compound  space group  case  functional  mean distance from N to 3 Si neighbours (for the defect's N, 64-site cell, one k-point) [Å]
diamond cubic Si  Fd-3m  N on Si's site next to a vacancy of Si, charge +1, C3v symmetry  PBEsol at r2SCAN's lattice  1.835